Computed values

- KGaC2O6 in R-3: HSE06+BSE binding energy Eb of the lowest-energy direct exciton 2.773 eV, lowest dipole-allowed exciton energy 5.009 eV, strong optical absorption onset E_onset at 10 μm⁻¹ 5.480 eV, optical reflectivity at a wavelength of 589 nm 7.012 %, n at 589 nm 1.720